First-principles data

Compound, Space group, System, Theory, Remark, Result
rock salt ZrN(001) surface, -, 6.8 Å film, PBEsol, -, average DOS within approximately ±0.2 eV of the Fermi level 0.321 states/eV per atom
Al2IrLa(001) surface, Cmcm, 3.7 Å film, r2SCAN, -, average DOS within approximately ±0.2 eV of the Fermi level 0.908 states/eV per atom
NiRhMg4(100) surface, I422, 9.3 Å film, PBEsol, doubtful, average DOS within approximately ±0.2 eV of the Fermi level 0.476 states/eV per atom
GaCuV2, P21/m, -, PBEsol, -, average DOS within approximately ±0.2 eV of the Fermi level 0.617 states/eV per atom; modulus of rigidity (Hill average) 62.32 GPa; polycrystalline Young's modulus (Hill) 165.8 GPa; ν_VRH 0.330; isotropic aggregate VP 5.711 km s⁻¹; polycrystalline transverse sound velocity 2.877 km s⁻¹
AgPd5Sc4(110) surface, P4/mmm, 7.0 Å film, rev-vdW-DF2, -, average DOS within approximately ±0.2 eV of the Fermi level 0.635 states/eV per atom
Sn4AuPt2, -, "(0001) surface slab, about 9 Å thick (on the ordered crystal's own axes), with Ge for the outermost Sn", r2SCAN, doubtful, average DOS within approximately ±0.2 eV of the Fermi level 0.563 states/eV per atom
Ni5Fe(110) surface, P4/mmm, 10.4 Å film, r2SCAN, -, average DOS within approximately ±0.2 eV of the Fermi level 0.996 states/eV per atom; spin polarization around the Fermi energy -75.67 %; maximum spin magnetic moment on a single atom 3.294 μ_B
K2IrBr6, C2/m, "(001) surface, 17.8 Å film", PBEsol, -, average DOS within approximately ±0.2 eV of the Fermi level 0.767 states/eV per atom; spin polarization around the Fermi energy -43.80 %; maximum spin magnetic moment on a single atom 0.490 μ_B
AlFe2(001) surface, I41/amd, 11.2 Å film, r2SCAN, -, average DOS within approximately ±0.2 eV of the Fermi level 0.513 states/eV per atom; spin polarization around the Fermi energy -24.09 %; maximum spin magnetic moment on a single atom 2.798 μ_B
Ti2Ag, I4/mmm, "(100) surface, 4.4 Å film", LDA, -, average DOS within approximately ±0.2 eV of the Fermi level 1.864 states/eV per atom
CoRuTiGe, F-43m, -, HISS, -, average DOS within approximately ±0.2 eV of the Fermi level 0.232 states/eV per atom; spin polarization around the Fermi energy 100 %; maximum spin magnetic moment on a single atom 1.564 μ_B
Au3Pd7(110) surface, C2/m, 7.6 Å film, v2-sregTM, -, average DOS within approximately ±0.2 eV of the Fermi level 1.447 states/eV per atom